First-principles data

trigonal Ba1 Mn1 O6 Sn1 Sr1 (#156) by DFT (r2SCAN) => net magnetization 0.30 μB/atom